{"compound": "clean Ti(0001)", "system": "surface Ti atom (bonded to 2 H and 9 Ti, and to Si of the adsorbate; 0.2 Å above the adsorbate-free surface's top heavy atom) beside the adsorbed product of the step SiH4 → SiH3* + H*, areal coverage of 0.84 per square nanometer", "method": "PBEsol ΔSCF on r2SCAN+rVV10 geometries", "remark": "its lab check passed, but had no case like this; the product may have lower forms", "core-level Ti 2p3/2 binding energy (from the Fermi level, calibrated to one measured line) [eV]": 453.72, "core-level Ti 2p3/2 binding-energy shift (relative to the substrate's own line) [eV]": -0.01}
{"compound": "hydroxylated anatase TiO2(001) surface (4.7 terminal OH/nm²)", "system": "Ti atom (in ClHOTi; bonded to O and Cl, and to 2 O of the surface) of the adsorbed product of the step (O)2TiCl2* + H2O → (O)2TiCl(OH)* + HCl (earlier: TiCl4 binds at O-H and loses Cl as HCl, then the grafted group loses Cl as HCl to another O-H), areal coverage of 0.78 per square nanometer", "method": "PBEsol ΔSCF on r2SCAN+rVV10 geometries", "remark": "its lab check passed, but had no case like this; the real surface's full reconstruction is left out; its calibration, in a metal, may not carry over; the product may have lower forms; less sure for a transition metal in a compound", "core-level Ti 2p3/2 binding energy (from the vacuum level of the adsorbate-free surface, calibrated to one measured line) [eV]": 462.64}
{"compound": "clean (100) surface of TiN", "system": "surface Ti atom (bonded to 5 N, and to Cl of the adsorbate; 0.1 Å below the adsorbate-free surface's top heavy atom) beside the adsorbed product of the step AlMe2Cl → AlMeCl* + Me*, areal coverage of 0.86 per square nanometer", "method": "RPBE ΔSCF on r2SCAN+rVV10 geometries", "remark": "its lab check passed, but had no case like this; the program warned about the relaxation's electronic state; its calibration, in a metal, may not carry over; the product may have lower forms", "core-level Ti 2p3/2 binding energy (from the Fermi level, calibrated to one measured line) [eV]": 454.87}
{"compound": "TiN(111)/orthorhombic Hf0.5Zr0.5O2/TiN(111) stack with 5.6 additional O atoms per nm²", "system": "Ti atom (bonded to 3 N at 2.03 to 2.08 Å, 1 O at 2.37 Å and 1 Si at 2.54 Å; bonded to the added Si; in the electrode's outer plane that the polarization points towards) at Si on Hf's site (2.0 Å into the orthorhombic Hf0.5Zr0.5O2 from the electrode's outer plane that the polarization points towards) in a stack", "method": "PBEsol ΔSCF on r2SCAN geometries", "remark": "atoms' shifts narrowly missed their lab check; one small model of the interface; the oxide has a head-to-head domain wall; includes a wider rearrangement of the stack; atoms move off their sites", "core-level Ti 2p3/2 binding energy (from the Fermi level, calibrated to one measured line) [eV]": 454.84, "core-level Ti 2p binding-energy shift (relative to the mean line inside the electrode without the defect) [eV]": -0.76, "initial-state part of the Ti 2p shift (relative to the mean line inside the electrode without the defect) [eV]": -0.73, "final-state (screening) part of the Ti 2p shift (relative to the mean line inside the electrode without the defect) [eV]": -0.03}
{"compound": "pristine C54 TiSi2(001)", "system": "surface Ti atom (bonded to 7 Si, and to 5 C of the adsorbate; 0.4 Å above the adsorbate-free surface's top heavy atom) beside reacted TiCp(NMe2)3 (split into C6H18N3Ti (on Si and Ti) and C5H5 (on Ti)), areal coverage of 0.64 per square nanometer", "method": "r2SCAN ΔSCF on r2SCAN+rVV10 geometries", "remark": "its lab check passed, but had no case like this; the thin slab distorts; the surface is metastable, as it has a lower form; its calibration, in a metal, may not carry over; other products may be lower", "core-level Ti 2p3/2 binding energy (from the Fermi level, calibrated to one measured line) [eV]": 454.24}